Calculated properties

MACE-MPA-0 (machine-learned potential) gives GaAl3N3Sb in Cm (remark: doubtful: it relaxed to a cell whose proportions differ from the given one's by over 8%) a lowest zone-centre optic mode frequency (negative when imaginary) of 49.37 1/cm.
PET-OMat-S (machine-learned potential) predicts that LaFeGa5 in P4/mmm (remark: not the ground state) has a lowest zone-centre optic mode frequency (negative when imaginary) of 53.33 1/cm.
EAM (force field) gives TiTaMo5 in Fmm2 a lowest zone-centre optic mode frequency (negative when imaginary) of 51.08 1/cm.
PET-MAD-S 1.6+D3(BJ) (machine-learned potential) gives C4H4TlI3N2 in P-1 a lowest zone-centre optic mode frequency (negative when imaginary) of 19.29 1/cm.
PET-MAD-S 1.6 (machine-learned potential) predicts that Sc2AuGe3 in P3m1 has a lowest zone-centre optic mode frequency (negative when imaginary) of 70.90 1/cm.
GGA-PBEsol gives Ga2Al4Sb3As3 in P3m1 a lowest zone-centre optic mode frequency (negative when imaginary) of 27.18 1/cm.
SevenNet-0 (machine-learned potential) predicts that LaCu2Ga in P63/mmc (remark: doubtful: it relaxed to a cell whose proportions differ from the given one's by over 8%) has a lowest zone-centre optic mode frequency (negative when imaginary) of 61.75 1/cm.
GGA-PBEsol gives Ca2Rh2Zn in Immm a lowest zone-centre optic mode frequency (negative when imaginary) of 84.98 1/cm.